First-principles data

At the optB88-vdW//rev-vdW-DF2 level, the reaction Ir(EtCp)(chd)* → Ir(EtCp)* + chd* on Ir(211) precovered with 7.7 CO per nm² (1.82 nm² cell, chd: 1,3-cyclohexadiene) (remark: the same calculation in rev-vdW-DF2 missed its lab check on clean surfaces' barriers; the barrier may be far too high, as the path may not begin at the reactant's lowest pose; the saddle has no imaginary mode on a rigid slab) shows a TS energy vs. gas-phase reactant of -0.79 eV. According to rev-vdW-DF2, Al(CH3)3* → Al(CH3)2* + CH3* on N(CH3)2/Mo(321) (N(CH3)2 precoverage = 3.6 nm⁻²) (1.11 nm² surface supercell) (remark: this method missed its lab check on clean surfaces' barriers; the layer rearranges into a higher form than its reference, and a lower one may exist) has a TS energy vs. gas-phase reactant of -0.58 eV. According to r2SCAN+rVV10//rev-vdW-DF2, the reaction RhCl(PF3)2* → RhCl(PF3)* + PF3* on Rh(211) precovered with 11.2 B per nm² (1.78 nm² cell) (remark: the same calculation in rev-vdW-DF2 missed its lab check on clean surfaces' barriers; the surface itself rearranges; the slab's lower magnetic state isn't used) has a TS energy vs. gas-phase reactant of -4.48 eV. According to optB88-vdW//rev-vdW-DF2, the bond-breaking step N2H4* → NH2NH* + hydrogen adatom on ruthenium (10-15) with a preadsorbed C2H5 density of 5.9 nm⁻² (1.35 nm² surface supercell) (remark: the same calculation in rev-vdW-DF2 missed its lab check on clean surfaces' barriers; the layer has a lower arrangement that the search missed; the barrier may be too high, as the path starts above the reactants' lowest state; the search may have missed a lower arrangement of the layer; any barrier to entering the layer is left out) has a TS energy vs. gas-phase reactant of -0.06 eV.